First-principles data

Within DFT-PBEsol, Cs4TeSeS4 in No. 8 is found to have a hole conductivity effective mass (directional harmonic mean) of 2.655 mₑ, a G_H of 8.87 GPa, an aggregate Young's modulus Y (VRH) of 22.19 GPa, a highest phonon frequency at q = 0 for the cell used in the calculation of 355.3 cm^-1, an alloy formation enthalpy from the Cmc21 parent compounds Cs2SeS2 and Cs2TeS2 of 0.907 meV/atom and a Poisson's ratio (Hill) of 0.251. Na2LaBiTe2S2 in No. 10 was studied in DFT-PBEsol, where its direction-averaged optical dielectric constant equals 8.249 and its mean long-wavelength refractive index equals 2.872.